crystal & space group & case & theory & remark & result \\
\hline
Ba2CN2F2 & P-3m1 & - & GGA-PBEsol & - & bulk modulus 56 GPa \\
YRhNi & Imma & - & PET-OMat-S (machine-learned potential) & - & shear modulus (Hill average) 49.67 GPa; Young's modulus (Hill average) 132.2 GPa; Poisson's ratio (Hill average) 0.331; longitudinal speed of sound in a polycrystal 4.850 km/s; transverse speed of sound in a polycrystal 2.438 km/s; elastic Debye temperature 319.1 K \\
PbAt$_{2}$ & P6$_{3}$mc & +1.2% uniaxial strain along [11-20] & LDA & - & lowest optical phonon at the zone centre (negative if imaginary) 14.30 cm⁻¹ \\
Ga$_{3}$Al$_{2}$P$_{2}$Sb$_{3}$ & R3m & +1% biaxial strain in the (0001) plane, other dimensions held & GGA-PBEsol & - & lowest optical phonon at the zone centre (negative if imaginary) 35.05 cm⁻¹ \\
La$_{2}$PtGe$_{3}$ & Imm2 & - & GGA-PBEsol & - & lowest optical phonon at the zone centre (negative if imaginary) 13.05 cm⁻¹ \\
CaTa2O6 & P4/mmm & - & HSE06+BSE & - & refractive index at 589 nm with excitons 2.280 \\
Au$_{3}$Ag$_{2}$ & C2/m & - & rVV10 & - & density of states within about 0.2 eV of the Fermi level 0.266 states/eV per atom \\
ScPt$_{2}$Ga & P6$_{3}$/mmc & - & HSE06 & - & lowest optical phonon at the zone centre (negative if imaginary) 59.33 cm⁻¹ \\
MgBe5S2Te4 & P3m1 & - & r²SCAN & - & formation energy -0.65 eV/atom \\
BeHg$_{2}$ZnTe$_{4}$ & Pmm2 & - & r²SCAN & - & formation energy -0.32 eV/atom \\
Pb3HgSe2Te2 & R3m & - & RS-DDH & - & calculated smallest direct gap 1.195 eV \\
CrMoSi4C6 & P3m1 & - & BLYP & - & calculated band gap 0.00 eV \\
MgTiIrAl & F-43m & - & r²SCAN & - & shear modulus (Hill average) 80.68 GPa; Young's modulus (Hill average) 207.6 GPa; elastic constant C11 217.2 GPa; elastic constant C12 134.2 GPa; elastic constant C44 125.6 GPa \\
vacancy-ordered double perovskite Cs$_{2}$HfBr$_{6}$ & Fm$\bar{3}$m & - & r²SCAN & - & lowest optical phonon at the zone centre (negative if imaginary) 31.58 cm⁻¹; mean lattice thermal conductivity at 300 K 0.284 W/(m K); mean lattice thermal conductivity at 300 K with a single isotope of each element 0.284 W/(m K) \\
Ag$_{4}$Al & Immm & - & HSE06 & without LO-TO splitting & highest zone-center phonon 197 cm-1 \\
Ti2PtNiSi2 & Pmn21 & - & GGA-PBEsol & - & bulk modulus 196 GPa \\